crystal, system, method, remark, result
RuOF4 on the (0001) surface of ruthenium precovered with 11.8 silicon atoms per nm², cell cross-section 1.02 nm^2, optB88-vdW//rev-vdW-DF2, the same calculation in rev-vdW-DF2 missed its lab check on clean surfaces; the surface itself rearranges; an adsorbed state may be short-lived; it may split as it lands; the layer has a lower arrangement that the search missed, adsorption energy (negative if bound) -7.01 eV; change in adsorption energy from the clean surface (positive if weaker) -2.32 eV
adsorbed SiH3CH3 on the Si-terminated tetragonal-phase MoSi2(112) slab with a preadsorbed N(CH3)2 coverage of 4.0 nm⁻², cell cross-section 1.24 nm^2, r²SCAN+rVV10//rev-vdW-DF2, the same calculation in rev-vdW-DF2 missed its lab check on clean surfaces, adsorption energy (negative if bound) -0.31 eV; change in adsorption energy from the clean surface (positive if weaker) 0.01 eV
"pyridine adsorbed on GaAs(100)-(2×2), ending in As-S pairs", "coverage 0.78 × 10¹⁴ cm⁻², molecular state", rev-vdW-DF2//r²SCAN+rVV10, not checked against measurements, adsorption energy (negative if bound) -0.78 eV
atomic Cl adsorbed on Si-terminated Mo3Si(110) precovered with 8.9 C per nm², 1.35 nm² cell, r²SCAN+rVV10//rev-vdW-DF2, the same calculation in rev-vdW-DF2 missed its lab check on clean surfaces; the surface itself rearranges; may include a further rebuilding of the surface, adsorption energy (negative if bound) -3.79 eV; change in adsorption energy from the clean surface (positive if weaker) -0.44 eV
"chlorine atom on Ru/Si-terminated RuSi(110) with the CsCl structure, precovered with O at 12.3 per nm²", cell cross-section 0.97 nm^2, RPBE//rev-vdW-DF2, "the same calculation in rev-vdW-DF2 missed its lab check on clean surfaces; the surface itself rearranges; the layer rearranges into a higher form than its reference, and a lower one may exist; an adsorbed state may be short-lived; the layer has a lower arrangement that the search missed; the search may have missed a lower arrangement of the layer; may include a further rebuilding of the surface", adsorption energy (negative if bound) -2.85 eV
H2 on Al/Ni-terminated NiAl(110) with 14.9 preadsorbed H atoms/nm², cell cross-section 0.94 nm^2, optB88-vdW//rev-vdW-DF2, the same calculation in rev-vdW-DF2 missed its lab check on clean surfaces, adsorption energy (negative if bound) -0.10 eV; change in adsorption energy from the clean surface (positive if weaker) -0.04 eV
"hexafluoroacetylacetone (enol) adsorbed on fluorinated monoclinic ZrO2(-111), with 18.0 F per nm²", "coverage 0.75 × 10¹⁴ cm⁻², molecular state", r²SCAN+rVV10, "not checked against measurements; the surface is metastable, as it has a lower form; a bond of the surface opens", adsorption energy (negative if bound) -1.10 eV
CH3OH adsorbed on Mo(110) precovered with 1.7 C6H6 per nm², 1.75 nm² cell, r²SCAN+rVV10//rev-vdW-DF2, the same calculation in rev-vdW-DF2 missed its lab check on clean surfaces, adsorption energy (negative if bound) -0.85 eV
"Zr(NMe2)4 adsorbed on hydroxylated monoclinic HfO2(001), with 7.6 bridging OH per nm²", "coverage 0.95 × 10¹⁴ cm⁻², molecular state", HSE06-D3//r²SCAN+rVV10, "not checked against measurements; at best metastable, as a reacted form is lower in r2SCAN+rVV10", adsorption energy (negative if bound) -2.54 eV
"ZrCl4 adsorbed on bare tetragonal SrTiO3(001), TiO2-ended", "coverage 0.83 per nm², intact", rev-vdW-DF2//r²SCAN+rVV10, not checked against measurements; the real surface's reconstruction is left out, adsorption energy (negative if bound) -4.74 eV
CH2CHCHCH2 on Rh(100), -, r²SCAN+rVV10//rev-vdW-DF2, the same calculation in rev-vdW-DF2 missed its lab check, adsorption energy (negative if bound) -3.12 eV; formation energy (against CH4(g) and H2(g)) 2.23 eV
Ni(Me-amd)2 adsorbed on Al-terminated Ni2Al3(10-11), "Me-amd: N,N'-dimethylacetamidinate", RPBE//rev-vdW-DF2, "the same calculation in rev-vdW-DF2 missed its lab check; some starts fell apart, so it may be short-lived", "adsorption energy (negative if bound) -3.20 eV; formation energy (against Ni(s), CH4(g), NH3(g) and H2(g)) 8.89 eV"
"iPrOH adsorbed on hydroxylated bixbyite In2O3(111), with 3.4 bridging OH per nm²", "coverage 0.56 × 10¹⁴ cm⁻², molecular state", rev-vdW-DF2//r²SCAN+rVV10, not checked against measurements, adsorption energy (negative if bound) -1.10 eV
"Si2H6/monolayer WS2, freestanding", "coverage 0.72 × 10¹⁴ cm⁻², molecular state", ωB97M-V//r²SCAN+rVV10, not checked against measurements, adsorption energy (negative if bound) -0.38 eV
EtCpH adsorbed on Si-terminated NiSi2(111) precovered with 13.0 Si per nm², "1.15 nm² cell, EtCpH: 1-ethylcyclopentadiene", optB88-vdW//rev-vdW-DF2, the same calculation in rev-vdW-DF2 missed its lab check on clean surfaces; the surface itself rearranges, adsorption energy (negative if bound) -1.98 eV; change in adsorption energy from the clean surface (positive if weaker) -0.47 eV
"SOCl2 on θ = 0.25 ML O (fcc hollows, 2×2) on Ir(111)", "coverage 0.98 × 10¹⁴ cm⁻², molecular state", r²SCAN+rVV10, "not checked against measurements; at best metastable, as a reacted form is lower in r2SCAN+rVV10", adsorption energy (negative if bound) -1.41 eV